{"compound": "Ga4AlP5", "space_group": "R3m", "system": "(11-20) surface, 5.8 Å film", "method": "HSEsol", "calculated band gap [eV]": 1.06}
{"compound": "Sc2TaRh9", "space_group": "P4/mmm", "system": "neutral Sc vacancy, 48-atom cell, from the pure elements", "method": "DFT (r2SCAN)", "defect formation energy [eV]": 4.71}
{"compound": "In5P2AsSb2", "space_group": "Imm2", "system": "(100) surface, 4.4 Å film", "method": "hybrid DFT (HSE06)", "calculated band gap [eV]": 2.10}
{"compound": "Sn2SiGeO8", "space_group": "I-4m2", "method": "hybrid DFT (HSE06)", "shear modulus (Hill average) [GPa]": 87.40, "Young's modulus (Hill average) [GPa]": 231.5, "elastic constant C11 [GPa]": 380.1, "elastic constant C12 [GPa]": 88.04, "elastic constant C13 [GPa]": 153.0, "elastic constant C33 [GPa]": 450.4}
{"compound": "CaAu3Zn3(0001) surface", "space_group": "P63/m", "system": "6.3-Å-thick slab", "method": "DFT (r2SCAN)", "surface energy [J/m²]": 0.90}
{"compound": "In2Ga3Sb5(100) surface", "space_group": "I-4m2", "system": "6.7-Å-thick slab", "method": "hybrid DFT (HSE06)", "surface energy [J/m²]": 0.50}
{"compound": "andalusite (Al2SiO5)", "system": "Ge_{Si}, on 1 of 4 sublattice sites", "method": "hybrid DFT (HSE06)", "calculated widest gap near the Fermi level [eV]": 6.497, "calculated gap between filled and empty levels [eV]": 6.497, "measured": "undoped Al2SiO5 (andalusite, Pnnm): band gap = 9.2 eV (300 K, normal-incidence specular reflectance)"}
{"compound": "BaSn5Te6(010) surface", "space_group": "C2/m", "system": "13.6-Å-thick slab", "method": "DFT (PBEsol)", "ionization potential [eV]": 4.77}
{"compound": "MnRh2TeO8", "space_group": "P2/m", "system": "neutral v_{O} (next to 1 Mn, 1 Rh and 1 Te), 24-atom supercell", "method": "DFT (PBEsol)", "density of states within about 0.4 eV of the Fermi level [states/eV per atom]": 0.442, "spin polarisation near the Fermi level [%]": 18.26, "net spin moment of the cell [μB]": 4.58, "largest spin moment on one atom [μB]": 2.829}
{"compound": "Sc3Te2S2", "space_group": "C2/m", "method": "HSE12s", "calculated band gap [eV]": 0.00}
{"compound": "CaPtAuAl2", "space_group": "P4/nmm", "method": "hybrid DFT (HSE06)", "density of states within about 0.4 eV of the Fermi level [states/eV per atom]": 0.432}
{"compound": "Sn3GeS3Se5", "space_group": "P3m1", "system": "Nb_{Sn} (site 2 of 3), on 1 of 12 sublattice sites", "method": "PBEsol+DMFT", "largest lasting moment of a d shell in the paramagnet [μB]": 0.239, "largest instantaneous moment of a d shell [μB]": 1.657}
{"compound": "VSnO2", "space_group": "R-3m", "system": "In_{Sn}, on 1 of 7 sublattice sites", "method": "DFT (PBEsol)", "substitution energy [eV]": -0.29}
{"compound": "bixbyite diindium trioxide", "system": "Sr_{In} (site 2 of 2), on 1 of 16 sublattice sites", "method": "DFT (PBEsol)", "net spin moment of the cell [μB]": 0.999, "largest spin moment on one atom [μB]": 0.081}
{"compound": "KScSeS", "space_group": "C2/m", "method": "DFT (PBEsol)", "transverse speed of sound in a polycrystal [km/s]": 2.971, "elastic Debye temperature [K]": 341.1}
{"compound": "La2IrPd", "space_group": "Fm-3m", "system": "Fe_{Ir}, on 1 of 8 sublattice sites", "method": "MACE-MPA-0 (machine-learned potential)", "substitution energy [eV]": 2.20}
{"compound": "VMo3", "system": "thin (010)-oriented layer, approximately 9 Å thick, {110} in cubic notation, with tantalum replacing the outermost vanadium", "method": "hybrid DFT (HSE06)", "calculated band gap [eV]": 0.00}
{"compound": "CdHgZnS3", "space_group": "P21", "system": "Ag_{Hg}, on 1 of 6 sublattice sites", "method": "SG4", "remark": "doubtful: it includes the strain energy of another functional's geometry", "substitution energy [eV]": 1.00}
{"compound": "TaMoReSe6", "space_group": "Cm", "system": "sheet, 1 layer", "method": "BEEF-vdW", "ionization potential [eV]": 5.36}
{"compound": "Tl3TaS3Se", "space_group": "R3m", "system": "Cd substituting for Tl, 1 in 12", "method": "hybrid DFT (HSE06)", "calculated widest gap near the Fermi level [eV]": 1.382, "calculated gap between filled and empty levels [eV]": 0.661, "net spin moment of the cell [μB]": 1, "largest spin moment on one atom [μB]": 0.307}
{"compound": "NiCu3Al6(11-20) surface", "space_group": "P3m1", "system": "8.2-Å-thick slab", "method": "DFT (r2SCAN)", "mean distance to the nearest neighbour [Å]": 2.424, "distance between the film's outermost nuclei [Å]": 6.470, "shortest distance between two atoms [Å]": 2.331}
{"compound": "Rh2Al5", "space_group": "P63/mmc", "system": "Zn_{Rh} (12-fold site), on 1 of 8 sublattice sites", "method": "hybrid DFT (HSE06)", "density of states within about 0.4 eV of the Fermi level [states/eV per atom]": 0.211}
{"compound": "Ti2MoMn3(110) surface", "space_group": "P4/mmm", "system": "4.2-Å-thick slab", "method": "PET-OMat-S (machine-learned potential)", "surface energy [J/m²]": 2.35}
{"compound": "InGaAl2N4", "space_group": "I-4", "system": "neutral v_{Ga}, vs. pure elements, 32 atoms/cell", "method": "MACE-MPA-0 (machine-learned potential)", "defect formation energy [eV]": 6.88}